MoLa₂O₆ in I4₁/acd, No. 142, N-for-O substitution, 32g (0.17, 0.08, 0.84), in the defect's most favourable growth limit by r2SCAN with HSE06 band edges (remark: further charges may be stable) -> defect formation energy of the +2 charge state for EF at the valence band edge 0.36 eV
YScO3 in Pnma, interstitial Sc, in the growth that favours it most by r2SCAN with HSE06 band edges -> defect formation energy of the +1 charge state for EF at the valence band edge 0.59 eV
Ba2SrWO6 in C2/m, La on Ba's site, in the growth that favours it most by r2SCAN with HSE06 band edges (remark: further charges may be stable) -> defect formation energy of the +1 charge state for EF at the valence band edge -2.81 eV, defect formation energy of the 0 charge state for EF at the valence band edge 0.89 eV
Pb2ZrTiO6 in P4mm, Al on Ti's site, in the growth that favours it most by r2SCAN with HSE06 band edges (remark: further charges may be stable) -> defect formation energy of the 0 charge state for EF at the valence band edge 1.59 eV
NbTa₃Li₄O₁₂ in R3, No. 146, Li on the Nb site, in the growth regime where the defect forms most readily by r2SCAN with HSE06 band edges (remark: further charges may be stable) -> defect formation energy of the +1 charge state for EF at the valence band edge 3.86 eV, defect formation energy of the 0 charge state for EF at the valence band edge 5.66 eV, defect formation energy of the -1 charge state for EF at the valence band edge 7.84 eV, defect formation energy of the -2 charge state for EF at the valence band edge 10.33 eV
ZrMg₄N₄ in P1̄, No. 2, O-for-N substitution, 2i site at (0.35, 0.34, 0.49), under the growth conditions most favorable for the defect by r2SCAN with HSE06 band edges (remark: further charges may be stable) -> defect formation energy of the 0 charge state for EF at the valence band edge 0.60 eV
monoclinic HfO2 in P21/c, B on Hf's site, in the growth that favours it most by r2SCAN with HSE06 band edges -> defect formation energy of the +3 charge state for EF at the valence band edge 0.87 eV, defect formation energy of the +2 charge state for EF at the valence band edge 1.77 eV, defect formation energy of the +1 charge state for EF at the valence band edge 2.64 eV, defect formation energy of the 0 charge state for EF at the valence band edge 2.89 eV, defect formation energy of the -1 charge state for EF at the valence band edge 4.02 eV
GaBi₂₅O₃₉ in P1, No. 1, Ni-for-Ga substitution, in the growth regime where the defect forms most readily by r2SCAN with HSE06 band edges -> defect formation energy of the +3 charge state for EF at the valence band edge -0.93 eV, defect formation energy of the +2 charge state for EF at the valence band edge -0.67 eV, defect formation energy of the +1 charge state for EF at the valence band edge 0.07 eV
Y6SeO12 in R-3, C on O's site, site 18f at 0.03 0.23 0.4, in equilibrium with the phases into which the crystal would decompose by r2SCAN with HSE06 band edges (remark: further charges may be stable) -> defect formation energy of the +4 charge state for EF at the valence band edge 1.68 eV
Pt₃Rb₂S₄ in Fmmm, No. 69, S vacancy defect, in the growth regime where the defect forms most readily by r2SCAN+rVV10 with HSE06 band edges -> defect formation energy of the -2 charge state for EF at the valence band edge 5.88 eV
Sc₂CaO₄ in Fd3̄m, No. 227, O interstitial, in the growth regime where the defect forms most readily by r2SCAN with HSE06 band edges (remark: further charges may be stable) -> defect formation energy of the +1 charge state for EF at the valence band edge 0.95 eV
PoO2 in Fm-3m, interstitial O, in the growth that favours it most by r2SCAN with HSE06 band edges (remark: further charges may be stable) -> defect formation energy of the +4 charge state for EF at the valence band edge -0.67 eV, defect formation energy of the +3 charge state for EF at the valence band edge 0.17 eV, defect formation energy of the +2 charge state for EF at the valence band edge 0.85 eV
Ti₅BaO₁₁ in P2₁/c, No. 14, Ba interstitial, in the growth regime where the defect forms most readily by r2SCAN with HSE06 band edges -> defect formation energy of the +2 charge state for EF at the valence band edge -2.01 eV, defect formation energy of the +1 charge state for EF at the valence band edge 1.76 eV
WLu₂O₆ in P2₁2₁2₁, No. 19, W on the Lu site, Wyckoff position 4a at (0.01, 0.1, 0.47), chemical potentials most favourable to the defect by r2SCAN with HSE06 band edges (remark: further charges may be stable) -> defect formation energy of the -3 charge state for EF at the valence band edge 15.18 eV
Nb₂Ba₄O₉ in P6₃/m, No. 176, Cl-for-O substitution, 12i site at (0.11, 0.36, 0.61), under the growth conditions most favorable for the defect by r2SCAN with HSE06 band edges -> defect formation energy of the +1 charge state for EF at the valence band edge -2.07 eV, defect formation energy of the 0 charge state for EF at the valence band edge 1.84 eV, defect formation energy of the -1 charge state for EF at the valence band edge 6.12 eV
HfBaF₆ in Cmme, No. 67, La-for-Ba substitution, in the growth regime where the defect forms most readily by r2SCAN with HSE06 band edges (remark: further charges may be stable) -> defect formation energy of the +1 charge state for EF at the valence band edge -6.18 eV
MgSiAsP in Cc, Gd on Mg's site, in the growth that favours it most by r2SCAN with HSE06 band edges -> defect formation energy of the +1 charge state for EF at the valence band edge 0.84 eV
alpha-PbO in P4/nmm, La on Pb's site, in the growth that favours it most by r2SCAN+rVV10 with HSE06 band edges (remark: further charges may be stable) -> defect formation energy of the +1 charge state for EF at the valence band edge 0.24 eV
wadsleyite (Mg₂SiO₄), P-for-Si substitution, in the growth regime where the defect forms most readily by r2SCAN with HSE06 band edges -> defect formation energy of the +1 charge state for EF at the valence band edge -2.63 eV, defect formation energy of the 0 charge state for EF at the valence band edge 3.20 eV, defect formation energy of the -1 charge state for EF at the valence band edge 7.18 eV
Bi₂O₆Se in Ccce, No. 68, Bi vacancy defect, Δμ from equilibrium with the host's decomposition products by r2SCAN with HSE06 band edges (remark: further charges may be stable) -> defect formation energy of the +2 charge state for EF at the valence band edge 1.74 eV
BiBO₃ in P2₁/c, No. 14, Sn-for-Bi substitution, in the growth regime where the defect forms most readily by r2SCAN with HSE06 band edges -> defect formation energy of the +1 charge state for EF at the valence band edge -0.62 eV
SrCa2O3 in P-3m1, interstitial Ca, in the growth that favours it most by r2SCAN with HSE06 band edges (remark: further charges may be stable) -> defect formation energy of the +2 charge state for EF at the valence band edge -2.18 eV
PdSe in P4₂/mbc, No. 135, Mn-for-Pd substitution, 8h site at (0.23, 0.36, 0), under the most favorable growth conditions for the defect by r2SCAN with HSE06 band edges (remark: further charges may be stable) -> defect formation energy of the +1 charge state for EF at the valence band edge -0.17 eV
Ba₃BO₃P in P6₃/mmc, No. 194, Gd-for-Ba substitution, 2b site (0, 0, 0.25), under growth conditions most favorable to the defect by r2SCAN with HSE06 band edges (remark: further charges may be stable) -> defect formation energy of the +1 charge state for EF at the valence band edge -0.45 eV, defect formation energy of the 0 charge state for EF at the valence band edge 1.77 eV
orthorhombic perovskite AlScO₃, Sc on the Al site, in the growth regime where the defect forms most readily by r2SCAN with HSE06 band edges -> defect formation energy of the 0 charge state for EF at the valence band edge 1.14 eV
scheelite NbLuO₄ in I4₁/a, No. 88, Nb interstitial, in the growth regime where the defect forms most readily by r2SCAN with HSE06 band edges (remark: further charges may be stable) -> defect formation energy of the -1 charge state for EF at the valence band edge 8.19 eV
LiVO₅Te in P2₁2₁2₁, No. 19, vanadium on the Te site, in the growth regime where the defect forms most readily by r2SCAN with HSE06 band edges -> defect formation energy of the +1 charge state for EF at the valence band edge -1.22 eV, defect formation energy of the 0 charge state for EF at the valence band edge 1.35 eV, defect formation energy of the -1 charge state for EF at the valence band edge 4.21 eV
MgTi₂O₁₀P₂ in P2₁/c, No. 14, O interstitial, in the growth regime where the defect forms most readily by r2SCAN with HSE06 band edges -> defect formation energy of the +2 charge state for EF at the valence band edge -0.59 eV
ordered In₀.₇₅Al₀.₂₅N in Cm, No. 8, In on the Al site, Δμ from equilibrium with the host's decomposition products by r2SCAN with HSE06 band edges (remark: Its formation energy is below zero at every Fermi level, so either the crystal takes up this defect in bulk, or a competing phase that would limit it isn't listed) -> defect formation energy of the 0 charge state for EF at the valence band edge -0.63 eV
Ca2Hf7O16 in R-3, Nb on Hf's site, site 3a at 0 0 0, in the growth that favours it most by r2SCAN with HSE06 band edges (remark: further charges may be stable) -> defect formation energy of the +1 charge state for EF at the valence band edge -3.52 eV, defect formation energy of the 0 charge state for EF at the valence band edge 0.73 eV, defect formation energy of the -1 charge state for EF at the valence band edge 5.70 eV, defect formation energy of the -2 charge state for EF at the valence band edge 10.56 eV, defect formation energy of the -3 charge state for EF at the valence band edge 15.46 eV
AlVO4 in I-4, Mo on V's site, in the growth that favours it most by r2SCAN with HSE06 band edges (remark: further charges may be stable) -> defect formation energy of the +1 charge state for EF at the valence band edge -1.83 eV, defect formation energy of the 0 charge state for EF at the valence band edge 1.90 eV
Ca5Si2O8(CO3) in P21/c, interstitial Ca, in the growth that favours it most by r2SCAN with HSE06 band edges (remark: further charges may be stable) -> defect formation energy of the +1 charge state for EF at the valence band edge -0.68 eV